Computed values

Formula  System  Theory  Remark  Net s spin on the atom (in its PAW sphere) [electrons]  Net p spin on the atom (in its PAW sphere) [electrons]  Net d spin on the atom (in its PAW sphere) [electrons]
a-InGaZnO4 cooled at a rate of 270 × 10¹² K/s  Ga atom (neighbours O at 1.83, 1.85, 1.86 and 1.89 Å; nearest metal In at 3.00 Å; 3.92 Å from the defect) at an O vacancy holding one H (charge 0; as H on metal; the missing O was bonded to 2 In, 1 Ga and 1 Zn; nearest metals Ga at 1.8 Å, Zn at 2.0 Å, In at 2.3 Å, In at 3.6 Å and In at 3.7 Å)  r²SCAN  a learned potential made the glass; this form is never the stable one in HSE06  0.004  0.002  0.002